DFT results

| compound | system | method | remark | log10 of the reaction probability per collision from the gas (300 °C, if the layer doesn't block it) |
|---|---|---|---|---|
| the reaction Si2H6* → 2 SiH3* on Mo(110) precovered with 3.6 Br per nm² | 1.12 nm² cell | harmonic transition-state theory on r2SCAN+rVV10//rev-vdW-DF2 | the same calculation in rev-vdW-DF2 missed its lab check on clean surfaces' barriers; only an estimate, as no saddle converged; further bonds break past the saddle | 0.0 |